## MgScPd4Ga2 (R-3m), Sc(Pd)⁰ (next to 4 Ga, 3 Mg and 1 Sc), 32-atom host supercell, chemical potentials taken from the elemental phases
r²SCAN+D3(BJ)-ATM results
remark: doubtful
formation energy E_f: 1.0 eV

## La8GeTe4S3 (R-3m), V(La)⁰ (next to 1 Ge, 2 S and 3 Te), 32-atom host supercell, chemical potentials taken from the elemental phases
PET-MAD-S 1.6 (machine-learned potential) results
formation energy E_f: 2.6 eV

## Sc4RuInGa2 (R-3m), In(Sc)⁰ (8-fold site), 32-atom host supercell, chemical potentials taken from the elemental phases
r2SCAN results
formation energy E_f: 1.7 eV

## SrPtAu11 (P-1), V(Au)⁰ (site 2 of 7), 26-atom host supercell, chemical potentials taken from the elemental phases
PBEsol results
formation energy E_f: 0.9 eV

## LiCd2GaS4 (I-42m), neutral Ga vacancy, 32-atom cell, from the pure elements
LDA results
remark: doubtful: it includes the strain energy of another functional's geometry
formation energy E_f: 6.5 eV

## Bi3O4Br (P4/mmm), Bi(i)⁰, 32-atom host supercell, chemical potentials taken from the elemental phases
HSE06 results
remark: doubtful: it includes the strain energy of another functional's geometry
formation energy E_f: 5.5 eV

## Sn4GeSi3 (R3m), V(Si)⁰ (next to 3 Si and 1 Sn), 32-atom host supercell, chemical potentials taken from the elemental phases
MACE-MPA-0 (machine-learned potential) results
formation energy E_f: -0.4 eV

## In2STe2 (Cm), neutral S vacancy, 35-atom cell, from the pure elements
r2SCAN results
formation energy E_f: 1.4 eV

## NdAl3B4O12 (R32), neutral B-on-Al antisite, 40-atom cell, from the pure elements
HSE06 results
remark: doubtful: it includes the strain energy of another functional's geometry
formation energy E_f: 4.1 eV

## Mg2Cd2Zn3S7 (P1), neutral Zn-on-Cd antisite (site 2 of 2), 28-atom cell, from the pure elements
LDA results
remark: doubtful: it includes the strain energy of another functional's geometry
formation energy E_f: 0.0 eV

## La4As3Se (P2/c), As(Se)⁰, 32-atom host supercell, chemical potentials taken from the elemental phases
MS0 results
remark: doubtful: it includes the strain energy of another functional's geometry
formation energy E_f: 1.1 eV

## Sr3Nb4O12 (Im-3), neutral Nb vacancy, 38-atom cell, from the pure elements
r2SCAN results
formation energy E_f: 7.3 eV

## HfNb11 (C2/m), V(Nb)⁰ (site 3 of 5), Nb-rich environment, 36 atoms per supercell
HSE06 results
remark: doubtful: it includes the strain energy of another functional's geometry
formation energy E_f: 2.7 eV

## GaAlNAs (Cm), Al(Ga)⁰ (next to 3 N), 36-atom host supercell, chemical potentials taken from the elemental phases
HSE06 results
remark: doubtful: it includes the strain energy of another functional's geometry
formation energy E_f: -1.3 eV

## SrAuBi (F-43m), neutral Sr vacancy, 24-atom cell, from the pure elements
r2SCAN results
formation energy E_f: 3.1 eV

## Nb6PtGe (Pm-3), neutral Ge vacancy, 32-atom cell, from the pure elements
r2SCAN results
formation energy E_f: 3.7 eV

## rock-salt indium arsenide (Fm-3m), V(As)⁰, As-rich environment, 32 atoms per supercell
r2SCAN results
remark: doubtful
formation energy E_f: -0.1 eV

## Ta3Cr8Ga (P3m1), neutral Ta vacancy (next to 12 Cr, 3 Ga and 1 Ta), 36-atom cell, from the pure elements
r2SCAN results
formation energy E_f: 5.2 eV

## Pt2Cu3 (P42/m), V(Cu)⁰ (next to 6 Cu and 6 Pt), Cu-rich environment, 40 atoms per supercell
r2SCAN results
formation energy E_f: 1.5 eV

## CdHg3Zn4Te8 (Pmm2), V(Te)⁰ (next to 1 Cd, 2 Hg and 1 Zn), 32-atom host supercell, chemical potentials taken from the elemental phases
r2SCAN results
formation energy E_f: 2.1 eV

## In3Al3P4Sb2 (P1), V(P)⁰ (site 2 of 4), 24-atom host supercell, chemical potentials taken from the elemental phases
optPBE-vdW results
remark: doubtful: it includes the strain energy of another functional's geometry
formation energy E_f: 2.8 eV

## SrCoRuGe2 (I-4m2), neutral Co vacancy, 25-atom cell, from the pure elements
HSE06 results
remark: doubtful: it includes the strain energy of another functional's geometry
formation energy E_f: 1.1 eV

## SiSn (Fmmm), Sn(Si)⁰, Si-rich environment, 48 atoms per supercell
optB86b-vdW results
remark: doubtful: it includes the strain energy of another functional's geometry
formation energy E_f: -0.6 eV

## B6PAs3Sb2 (P3m1), V(P)⁰, 48-atom host supercell, chemical potentials taken from the elemental phases
PBEsol results
remark: doubtful: the cell, or its vacuum, may be too small for this result
formation energy E_f: 3.9 eV